Calculated properties

Formula & Symmetry & System & Method & Remark & Result & experiment \\
\hline
In4NSb2As & Pm & - & GAM & - & heat of formation 0.18 eV/atom & - \\
CoCu2Ru2 & Immm & - & r2SCAN & - & crystallographic density Dx 10.23 g/cm3; mean NN distance 2.571 angstrom; cell length a 2.657 angstrom; length of lattice vector b 3.594 angstrom; c 13.19 angstrom; average Cu-site bond length (12 nearest neighbors) 2.614 angstrom & - \\
ordered In0.25Ga0.25Al0.5Sb & P-42m & - & HSE06 & - & computed minimum direct band gap 1.088 eV & - \\
RuCoF6 & R-3 & at 3 GPa & r2SCAN & - & maximum local spin moment 2.789 μB & - \\
AlAgTe2 & P-4m2 & on the lattice of AgGaTe2 & B1WC & - & computed E_gap 1.46 eV & unstrained AlAgTe2 (chalcopyrite, I-42d): band gap 2.27 eV (300 K) \\
ScAlPAs & R3m & +1% biaxial strain in the (11-20) plane & PBEsol & - & volume 24.3 Å³ per atom & - \\
Pd2ZrSr & P4/mmm & -1.5% biaxial strain in the (001) plane & rMS-RPBEl & - & volume 22.0 Å³ per atom & - \\
NbSr2O4 & I4/mmm & +2% uniaxial strain along [110], other dimensions held & r2SCAN & - & frequency of the lowest Γ-point optical mode (negative values denote imaginary frequencies) 78.30 cm⁻¹ & - \\
AsPO4 & Cmcm & - & PBEsol & without LO-TO splitting & top zone-centre optical mode 1061 cm⁻¹ & - \\
Ga2AlBP4 & P3m1 & +1.5% biaxial strain in the (10-10) plane & PBEsol & - & strain energy per atom 5.344 meV atom⁻¹; avg. in-plane stress (+ = tension) 3.109 GPa & - \\
LiSnN & P63mc & - & HSE06 & - & computed minimum direct band gap 2.374 eV & - \\
CoMn & Pmma & at 8 GPa & HSE06 & - & computed E_gap 0.00 eV & - \\